Computed values

When the N2 adsorption complex on clean Mo(110) (associative (non-dissociative) adsorption at 0.89 nm⁻²) is calculated with RPBE, the shortest bond length between an N atom of the adsorbate and an Mo atom of the surface is 2.09 Å.